Simulation summary

A vacancy on the oxygen sublattice in monoclinic zirconium dioxide in P21/c (charge +1, spin 1/2, on the O site with 3 Zr at a mean 2.09 Å, about C1 symmetry, nucleus: Zr with 6 O at 2.04 to 2.26 Å, with the most spin) was studied in r2SCAN on HSE06 geometries (remark: hardly checked against measurements for such a metal; the orbital term is left out, and may be large; the isotropic part lacks core polarization; in a test radical the isotropic part was over 25% off the all-electron value), where its anisotropic component (A∥ − A_iso)/2 of the ⁹¹Zr hyperfine tensor equals -13.0 MHz.